First-principles data

Within r2SCAN ΔSCF on r2SCAN+rVV10 geometries, a surface Al atom (bonded to 5 O, and to Cl of the adsorbate; 0.3 Å below the adsorbate-free surface's top heavy atom) beside intact adsorbed HfCl4 on clean α-Al2O3(1-102) slab (θ = 0.82 nm⁻²) (remark: its lab check passed, but had no case like this; its calibration, in a metal, may not carry over) is found to have a core-level Al 2p3/2 binding energy (from the vacuum level of the adsorbate-free surface, calibrated to one measured line) of 79.64 eV.